First-principles data

| Crystal | System | Method | Remark | Result |
|---|---|---|---|---|
| incoming F atom adsorbed on Ru(0001) with 3.9 CO per nm² already on the surface | A = 1.02 nm² | RPBE//rev-vdW-DF2 | the same calculation in rev-vdW-DF2 missed its lab check on clean surfaces | adsorption energy (negative if bound) -3.72 eV; change in adsorption energy from the clean surface (positive if weaker) 0.02 eV |
| H2S adsorbed on bare Mo(110) | coverage 0.89 per nm², intact | vdW-DF2 | the same calculation in r2SCAN+rVV10 missed its lab check; at best metastable, as a reacted form is lower in r2SCAN+rVV10 | adsorption energy (negative if bound) -0.63 eV |
| PH₃ on hydroxylated monoclinic HfO₂(1̄11) with 2.3 terminal and 2.3 bridging OH per nm² | adsorbed without dissociation, 0.76/nm² | ωB97M-V//r2SCAN+rVV10 | not checked against measurements | adsorption energy (negative if bound) -0.80 eV |
| Si₂H₆/CoSi₂(111) (Si termination, CH₂CHCH₂ precoverage 6.3 nm⁻²) | A = 1.12 nm² | RPBE//rev-vdW-DF2 | the same calculation in rev-vdW-DF2 missed its lab check on clean surfaces; the surface itself rearranges; the search may have missed a lower arrangement of the layer | adsorption energy (negative if bound) 0.19 eV; change in adsorption energy from the clean surface (positive if weaker) 0.00 eV |
| Al(CH₃)Cl₂ on Al/Ni-terminated NiAl(110) | - | rev-vdW-DF2 | this method missed its lab check | adsorption energy (negative if bound) -1.54 eV; formation energy (against Al(s), CH4(g), HCl(g) and H2(g)) -3.07 eV |
| H2 adsorbed on amorphous Si3N4 with 4.3 NH2 and 4.3 NH per nm² | coverage 0.86 per nm², intact | RPBE-D3//r2SCAN+rVV10 | not checked against measurements; one small patch, and a learned potential made the glass; the surface is metastable, as it has a lower form | adsorption energy (negative if bound) -0.13 eV |
| CH₃CN on Ir(111) | - | optB88-vdW//rev-vdW-DF2 | the same calculation in rev-vdW-DF2 missed its lab check | adsorption energy (negative if bound) -1.23 eV; formation energy (against CH4(g), NH3(g) and H2(g)) 2.07 eV |
| H₂S adsorbed on the clean TiN(100) surface | adsorbed without dissociation, 0.86/nm² | RPA@PBEsol//r2SCAN+rVV10 | not checked against measurements; the program warned about an electronic state | adsorption energy (negative if bound) -0.44 eV |
| TaCl₅ bound to hydroxylated α-Al₂O₃(0001), areal density of bridging OH 15.3/nm² | adsorbed without dissociation, 0.73/nm² | HSE06-D3//r2SCAN+rVV10 | not checked against measurements; a bond of the surface opens | adsorption energy (negative if bound) -1.66 eV |
| AlH2(hfac) adsorbed on Al-terminated θ-CuAl2(001) | hfac: hexafluoroacetylacetonate | rev-vdW-DF2 | this method missed its lab check | adsorption energy (negative if bound) -2.73 eV; formation energy (against Al(s), H2O(g), CH4(g), HF(g) and H2(g)) 6.06 eV |
| hexafluorobutadiene adsorbed on hydroxylated anatase TiO2(001), with 4.7 terminal OH per nm² | adsorbed without dissociation, 0.78/nm² | RPBE-D3//r2SCAN+rVV10 | not checked against measurements; the real surface's reconstruction is left out | adsorption energy (negative if bound) -0.44 eV |
| acetone adsorbed on α-quartz SiO2(0001) with 9.7 geminal silanols per nm² | adsorbed without dissociation, 0.70/nm² | rev-vdW-DF2//r2SCAN+rVV10 | the same calculation in r2SCAN+rVV10 missed its lab check | adsorption energy (negative if bound) -0.54 eV |
| atomic H adsorbed on θ-TaN(0001), with a full layer of NH in the places of the next N | at an adsorbate coverage of 1.12 per square nanometre | RPA@PBEsol//r2SCAN+rVV10 | not checked against measurements; an idealized termination | adsorption energy (negative if bound) -2.32 eV |
| adsorbed SiHI₃ on Si-terminated TaSi₂(101̄2) | - | optB88-vdW//rev-vdW-DF2 | the same calculation in rev-vdW-DF2 missed its lab check | adsorption energy (negative if bound) -0.77 eV; formation energy (against HI(g), SiH4(g) and H2(g)) -2.84 eV |
| (CH₃)₃CNH₂ adspecies on the Si termination of tetragonal MoSi₂(112) | - | optB88-vdW//rev-vdW-DF2 | the same calculation in rev-vdW-DF2 missed its lab check | adsorption energy (negative if bound) -1.41 eV; formation energy (against CH4(g), NH3(g) and H2(g)) 1.19 eV |
| Pt(MeCp)Me3 adsorbed on hydroxylated rutile SnO2(110), with 4.7 terminal OH and 4.7 bridging OH per nm² | adsorbed without dissociation, 0.78/nm² | rev-vdW-DF2//r2SCAN+rVV10 | not checked against measurements; the gap nearly closes, so it's sensitive to the cell and method; depends on the slab's thickness | adsorption energy (negative if bound) -0.56 eV |
| CO₂/AlN(0001) with NH₂ and NH₃ on the top-layer Al atoms in a 3:1 ratio | adsorbed without dissociation, 1.00/nm² | RPBE-D3//r2SCAN+rVV10 | not checked against measurements; the slab has an unscreened polarization field; at best metastable, as a reacted form is lower in r2SCAN+rVV10 | adsorption energy (negative if bound) -0.22 eV |
| N₂H₄ on Si(100)(2×1) with a single OH and a single H on each dimer, the OH groups aligned on one side of the row | adsorbed without dissociation, 0.85/nm² | r2SCAN+rVV10 | not checked against measurements | adsorption energy (negative if bound) -0.86 eV |
| N₂ over fluorinated β-Ga₂O₃(010) bearing F at 2.9 nm⁻² in terminal and 8.7 nm⁻² in bridging sites | adsorbed without dissociation, 0.73/nm² | rev-vdW-DF2//r2SCAN+rVV10 | not checked against measurements; the surface is metastable, as it has a lower form | adsorption energy (negative if bound) -0.30 eV |
| Rh(acac)(cod) adsorbed on Rh(111) precovered with 3.8 NH per nm² | 1.57 nm² cell, acac: acetylacetonate, cod: 1,5-cyclooctadiene | rev-vdW-DF2 | this method missed its lab check on clean surfaces | adsorption energy (negative if bound) -1.92 eV; change in adsorption energy from the clean surface (positive if weaker) 0.76 eV |
| XeF₂ adsorbate on a clean amorphous InGaZnO₄ substrate | adsorbed without dissociation, 0.86/nm² | ωB97M-V//r2SCAN+rVV10 | not checked against measurements; one small patch, and a learned potential made the glass; at best metastable, as a reacted form is lower in r2SCAN+rVV10 | adsorption energy (negative if bound) -0.99 eV |
| 1,2,4-triazole adsorbed on Si0.5Ge0.5(100)-(2×1), with one H on each dimer atom | adsorbed without dissociation, 0.82/nm² | HSE06-D3//r2SCAN+rVV10 | not checked against measurements; one random arrangement of the alloy | adsorption energy (negative if bound) -0.33 eV |
| BF₃/wurtzite ZnO(101̄0) adsorption system, fluorinated surface with 11.9 fluorine atoms/nm² | adsorbed without dissociation, 0.75/nm² | HSE06-D3//r2SCAN+rVV10 | not checked against measurements; the surface is metastable, as it has a lower form | adsorption energy (negative if bound) -0.98 eV |
| Zr(NEtMe)4 adsorbed on bare Ge(100), with buckled dimers (p(2×2)) | adsorbed without dissociation, 0.39/nm² | r2SCAN+rVV10 | this method missed its lab check | adsorption energy (negative if bound) -2.81 eV |
| CH₄ on an otherwise clean Pd(111) surface | adsorbed without dissociation, 0.95/nm² | rev-vdW-DF2 | the same calculation in r2SCAN+rVV10 missed its lab check | adsorption energy (negative if bound) -0.16 eV |
| SiH₃N(CH₃)₂* on Si-terminated PtSi(011) (setting with b < a < c) | - | rev-vdW-DF2 | this method missed its lab check | adsorption energy (negative if bound) -1.39 eV; formation energy (against CH4(g), NH3(g), SiH4(g) and H2(g)) 0.23 eV |
| SiBr₂ on Si-precovered (17.6 nm⁻²), Si-terminated C54-TiSi₂(111) | A = 1.36 nm² | rev-vdW-DF2 | this method missed its lab check on clean surfaces; the surface itself rearranges; the layer rearranges into a lower form than its reference; the layer has a lower arrangement that the search missed; the search may have missed a lower arrangement of the layer | adsorption energy (negative if bound) -2.97 eV |
| InMe3 adsorbed on bare bixbyite In2O3(111) | coverage 0.56 per nm², intact | r2SCAN+rVV10 | not checked against measurements; at best metastable, as a reacted form is lower in r2SCAN+rVV10 | adsorption energy (negative if bound) -1.64 eV |
| GaEt3 adsorbed on hydroxylated bixbyite Y2O3(111), with 3.1 bridging OH per nm² | adsorbed without dissociation, 0.52/nm² | RPBE-D3//r2SCAN+rVV10 | not checked against measurements | adsorption energy (negative if bound) -1.72 eV |
| WF₆* on hexagonal La₂O₃(0001) hydroxylated to 10.0 OH per nm² | adsorbed without dissociation, 0.83/nm² | r2SCAN+rVV10 | not checked against measurements; partly dissociated, with a bond stretched by over 18%; one of several forms of this termination; the surface is metastable, as it has a lower form; a bond of the surface opens | adsorption energy (negative if bound) -3.71 eV |
| butanal adsorbed on bare monoclinic WO3(001) | adsorbed without dissociation, 0.92/nm² | HSE06-D3//r2SCAN+rVV10 | - | adsorption energy (negative if bound) -1.21 eV |
| adsorbed Mo(C₆H₆)₂ on Si-terminated Mo₃Si(110) | - | rev-vdW-DF2 | this method missed its lab check | adsorption energy (negative if bound) -0.98 eV; formation energy (against Mo(s), CH4(g) and H2(g)) 13.24 eV |